formula	system	theory	remark	result
SiCl3N(CH3)2* → SiCl2N(CH3)2* + Cl* on Ru/Si-terminated RuSi(110) with the CsCl structure	-	optB88-vdW//rev-vdW-DF2	the same calculation in rev-vdW-DF2 missed its lab check	activation barrier from the adsorbed reactant 0.89 eV; energy of the transition state relative to the gas-phase reactant 0.07 eV
the gas-phase reaction Pd(Me-amd)2 + H2O → Pd(OH)(Me-amd) + HMe-amd	Me-amd: N,N'-dimethylacetamidinato	ωB97M-V//PBE0-D3(BJ)	not checked against measurements	reaction enthalpy at 298 K 131.2 kJ/mol; Gibbs energy of reaction at 298 K and 1 bar 116 kJ/mol; Gibbs energy of reaction at 500 K and 1 bar 103 kJ/mol; Gibbs energy of reaction at 700 K and 1 bar 88 kJ/mol